Simulation summary

formula & space group & method & result \\
\hline
GdAlO3 & R-3c & r²SCAN & mean onsite force constant of the gadolinium atoms 209 N/m; mean onsite force constant of the aluminum atoms 338 N/m; mean onsite force constant of the oxygen atoms 227 N/m \\
Ba$_{2}$Zn$_{2}$O$_{2}$TeSe & P3m1 & r²SCAN & mean onsite force constant of the barium atoms 97 N/m; mean onsite force constant of the zinc atoms 114 N/m; mean onsite force constant of the oxygen atoms 132 N/m; mean onsite force constant of the tellurium atoms 97 N/m; mean onsite force constant of the selenium atoms 79 N/m \\
AgNiAlF$_{6}$ & P$\bar{3}$1c & r²SCAN+U & mean onsite force constant of the silver atoms 53 N/m; mean onsite force constant of the nickel atoms 245 N/m; mean onsite force constant of the aluminum atoms 383 N/m; mean onsite force constant of the fluorine atoms 143 N/m \\
BaSr3O4 & Pm-3m & r²SCAN & mean onsite force constant of the barium atoms 133 N/m; mean onsite force constant of the strontium atoms 101 N/m; mean onsite force constant of the oxygen atoms 77 N/m \\
KReO$_{4}$ & I4$_{1}$/a & r²SCAN & mean onsite force constant of the potassium atoms 38 N/m; mean onsite force constant of the rhenium atoms 1263 N/m; mean onsite force constant of the oxygen atoms 306 N/m \\
Sc$_{3}$As$_{2}$S & Immm & r²SCAN & mean onsite force constant of the scandium atoms 112 N/m; mean onsite force constant of the arsenic atoms 158 N/m; mean onsite force constant of the sulfur atoms 111 N/m \\
gamma-Fe$_{2}$WO$_{6}$ & - & r²SCAN+U & mean onsite force constant of the iron atoms 228 N/m; mean onsite force constant of the tungsten atoms 553 N/m; mean onsite force constant of the oxygen atoms 226 N/m \\
CrAsSe4 & C2/m & r²SCAN+rVV10 & mean onsite force constant of the chromium atoms 148 N/m; mean onsite force constant of the arsenic atoms 109 N/m; mean onsite force constant of the selenium atoms 102 N/m \\
MgZn$_{2}$Se$_{3}$ & Cc & r²SCAN & mean onsite force constant of the magnesium atoms 101 N/m; mean onsite force constant of the zinc atoms 96 N/m; mean onsite force constant of the selenium atoms 129 N/m \\
K$_{2}$Pt(CN)$_{6}$ & P$\bar{3}$1m & r²SCAN & mean onsite force constant of the potassium atoms 35 N/m; mean onsite force constant of the platinum atoms 652 N/m; mean onsite force constant of the carbon atoms 781 N/m; mean onsite force constant of the nitrogen atoms 646 N/m \\
BaY2S4 & Pnma & r²SCAN+rVV10 & mean onsite force constant of the barium atoms 79 N/m; mean onsite force constant of the yttrium atoms 137 N/m; mean onsite force constant of the sulfur atoms 101 N/m \\
SrIr$_{2}$Ge$_{2}$ & I4/mmm & r²SCAN & mean onsite force constant of the strontium atoms 83 N/m; mean onsite force constant of the iridium atoms 218 N/m; mean onsite force constant of the germanium atoms 192 N/m \\
BaLaAuSe$_{3}$ & Cmcm & r²SCAN+rVV10 & mean onsite force constant of the barium atoms 58 N/m; mean onsite force constant of the lanthanum atoms 114 N/m; mean onsite force constant of the gold atoms 45 N/m; mean onsite force constant of the selenium atoms 86 N/m \\
Tl$_{3}$PS$_{4}$ & Pnma & r²SCAN+rVV10 & mean onsite force constant of the thallium atoms 30 N/m; mean onsite force constant of the phosphorus atoms 345 N/m; mean onsite force constant of the sulfur atoms 124 N/m \\
In$_{6}$Se$_{7}$ & P2$_{1}$/m & r²SCAN+rVV10 & mean onsite force constant of the indium atoms 88 N/m; mean onsite force constant of the selenium atoms 91 N/m \\
Ca$_{4}$O$_{3}$F$_{2}$ & C2/m & r²SCAN & mean onsite force constant of the calcium atoms 155 N/m; mean onsite force constant of the oxygen atoms 126 N/m; mean onsite force constant of the fluorine atoms 86 N/m \\